Computed values

a single Ru adatom on Co(0001) with Al in a quarter of its top layer was studied in RPBE (remark: the added element's arrangement is assumed), where its distance to the nearest Co atom (at the easiest hop's saddle) equals 2.25 Å, its height above the clean surface's outermost atom (at the easiest hop's saddle) equals 1.53 Å, its Bader charge (at the easiest hop's saddle) equals -0.58 e and its magnitude of its Hirshfeld spin moment (at the easiest hop's saddle) equals 1.70 μB. Within ωB97M-V//r²SCAN+rVV10, the etch step *Ti + *OH + HF(g) → *Ti-F + H2O(g) (HF turning OH into H2O; once the site has reacted with 1 HF) on clean (101) surface of anatase TiO2 (simulation cell with a 1.16 nm² cross-section parallel to the surface) (remark: not checked against measurements; a better way to the gas may need less; the barrier may be largely the molecule's release from another site) is found to have an overall barrier (largest rise from any state to a later one, desorption included) of 0.82 eV.